Simulation summary

Si–Si bond scission by OH⁻ in water for the silicon model cluster SiH₂F–SiH₃ (3 further explicit waters, etchant at 1 mol/L, associative path) was studied in DLPNO-CCSD(T)/CBS//B3LYP-D4 plus ωB97M-V/SMD solvation (remark: this method missed its lab check; rough, as its top isn't a saddle), where its Gibbs free energy barrier at 25 °C (largest rise from the reactants or any preceding minimum) equals 39.1 kJ/mol and its log10 of the per-bond transition state theory rate in s⁻¹ at 25 °C in 1 M etchant equals 5.9. the aqueous cleavage of the Si-O bond of Si(CH2NH2)(OH)2-OSiH3 (a cluster model of a low-k film or a silane's monolayer) by HF (3 further explicit waters, etchant at 1 mol/L, associative path) was studied in r²SCAN-D4/SMD//B3LYP-D4 (remark: this method missed its lab check), where its Gibbs free energy barrier at 25 °C (largest rise from the reactants or any preceding minimum) equals 48.2 kJ/mol and its log10 of the per-bond transition state theory rate in s⁻¹ at 25 °C in 1 M etchant equals 4.4.